Compound  System  Functional  Remark  Result
equilibrium [Bi(C6H5N3)(H2O)8]³⁺ ⇌ [Bi(C6H5N3)(OH)(H2O)6]²⁺ + H2O + H⁺ in aqueous solution  ligand, in any protonation state: benzotriazole  ωB97M-V/C-PCM//B3LYP-D4 with no outer waters and a literature proton hydration energy  the same calculation in ωB97M-V/SMD missed its lab check  pKa at 25 °C -4.5
aqueous-phase deprotonation [Zn(C3H4N2)2(H2O)4]²⁺ → [Zn(C3H4N2)2(OH)(H2O)2]⁺ + H⁺ + H2O  ligand, in any protonation state: pyrazole  ωB97M-V/C-PCM//B3LYP-D4 with no outer waters and a literature proton hydration energy  the same calculation in ωB97M-V/SMD missed its lab check  pKa at 25 °C 6.8
loss of H⁺ and H2O from [La(C4H4O6)(H2O)7]⁺ to give [La(C4H3O6)(H2O)6] in water  ligand, in any protonation state: L-tartrate  ωB97M-V/SMD//B3LYP-D4 with 12 explicit outer waters  this method missed its lab check; the method's mean absolute error on like measurements is 1.6 log units  pKa at 25 °C 7.3; standard Gibbs energy of reaction at 25 °C 41.6 kJ/mol
solution-phase equilibrium [Mg(HSO4)(H2O)5]⁺ ⇄ [Mg(SO4)(H2O)5] + H⁺ (solvent: water)  ligand, in any protonation state: sulfate  LC-ωPBE-D3(BJ)/SMD//B3LYP-D4 with no outer waters and a literature proton hydration energy  the same calculation in ωB97M-V/SMD missed its lab check; the method's mean absolute error on like measurements is 4.1 log units  pKa at 25 °C -0.6
conversion of [MoO2(C2H3O2)(C2H4O2)(OH)(H2O)] to [MoO3(C2H3O2)(C2H4O2)]⁻ in water by H⁺ dissociation coupled with H2O elimination  ligand, in any protonation state: acetate  ωB97M-V/SMD//B3LYP-D4 with no outer waters and a literature proton hydration energy  this method missed its lab check; the method's mean absolute error on like measurements is 4.1 log units  pKa at 25 °C -2.7; standard Gibbs energy of reaction at 25 °C -15.3 kJ/mol
solution-phase equilibrium [VOF(H2O)4]⁺ ⇄ [VOF(OH)(H2O)3] + H⁺ (solvent: water)  -  r2SCAN-D4/SMD//B3LYP-D4 with 12 explicit outer waters  the same calculation in ωB97M-V/SMD missed its lab check; the method's mean absolute error on like measurements is 2.6 log units; a structure keeps a stray imaginary mode  pKa at 25 °C 4.2
conversion of [FeCl3(H2O)3] to [FeCl3(OH)(H2O)]⁻ in water by H⁺ dissociation coupled with H2O elimination  -  ωB97M-V/SMD//B3LYP-D4 with 12 explicit outer waters  this method missed its lab check; the method's mean absolute error on like measurements is 1.6 log units  pKa at 25 °C 7.0; standard Gibbs energy of reaction at 25 °C 40.0 kJ/mol
[Pb(C2H6O7P2)(H2O)3] = [Pb(C2H5O7P2)(H2O)3]⁻ + H⁺ in aqueous solution  ligand, in any protonation state: 1-hydroxyethane-1,1-diphosphonate  PBE0-D3(BJ)/SMD//B3LYP-D4 with no outer waters and a literature proton hydration energy  the same calculation in ωB97M-V/SMD missed its lab check; the method's mean absolute error on like measurements is 4.1 log units  pKa at 25 °C 8.4
the aqueous equilibrium [TiO(C2H3O2)2(H2O)2] ⇌ [Ti(C2H3O2)2(OH)3]⁻ + H⁺  ligand, in any protonation state: acetate  r2SCAN-D4/SMD//B3LYP-D4 with no outer waters and a literature proton hydration energy  the same calculation in ωB97M-V/SMD missed its lab check; the method's mean absolute error on like measurements is 4.0 log units  pKa at 25 °C 3.5
[WO(C6H4O2)(C6H5O2)(OH)] = [WO(C6H4O2)2(OH)]⁻ + H⁺ in aqueous solution  ligand, in any protonation state: catecholate  PBE0-D3(BJ)/SMD//B3LYP-D4 with 12 explicit outer waters  the same calculation in ωB97M-V/SMD missed its lab check; the method's mean absolute error on like measurements is 2.2 log units  pKa at 25 °C 2.1
the aqueous equilibrium [Cr(C2H7O7P2)(H2O)5]²⁺ ⇌ [Cr(C2H6O7P2)(H2O)4]⁺ + H2O + H⁺  ligand, in any protonation state: 1-hydroxyethane-1,1-diphosphonate  PBE0-D3(BJ)/SMD//B3LYP-D4 with no outer waters and a literature proton hydration energy  the same calculation in ωB97M-V/SMD missed its lab check; the method's mean absolute error on like measurements is 4.1 log units  pKa at 25 °C -6.6
loss of H⁺ and H2O from [Sr(NO3)(H2O)8]⁺ to give [Sr(NO3)(OH)(H2O)6] in water  ligand, in any protonation state: nitrate  PBE0-D3(BJ)/SMD//B3LYP-D4 with 12 explicit outer waters  the same calculation in ωB97M-V/SMD missed its lab check; the method's mean absolute error on like measurements is 2.2 log units  pKa at 25 °C 10.8